TiMg4N4 (space group P-1, no. 2) / r2SCAN with HSE06 band edges / p type limit above valence band 1.13 eV / n type limit below conduction band -0.55 eV
GeSiS3 (space group P2_1/c, no. 14) / r2SCAN+rVV10 with HSE06 band edges / p type limit above valence band 0.46 eV / n type limit below conduction band 1.04 eV
MgB12C2 (space group Imma) / r2SCAN with HSE06 band edges / p type limit above valence band -0.04 eV / n type limit below conduction band 0.59 eV
Rh2BaGe4S6 (space group Pbca, no. 61) / r2SCAN with HSE06 band edges / p type limit above valence band -0.12 eV
Nb2Cs5S4Cl9 (space group Immm, no. 71) / r2SCAN+rVV10 with HSE06 band edges (remark: only lower bounds) / p type limit above valence band -0.51 eV / n type limit below conduction band 1.22 eV
Hg2PBrCl (space group C2/m, no. 12) / r2SCAN+rVV10 with HSE06 band edges / p type limit above valence band 1.01 eV / n type limit below conduction band 0.36 eV
Bi2ZnZrO6 (space group R3) / r2SCAN with HSE06 band edges / p type limit above valence band 1.85 eV / n type limit below conduction band 1.86 eV
VZn2BiO6 (space group P-1, no. 2) / r2SCAN with HSE06 band edges (remark: only lower bounds) / p type limit above valence band 1.26 eV / n type limit below conduction band 0.52 eV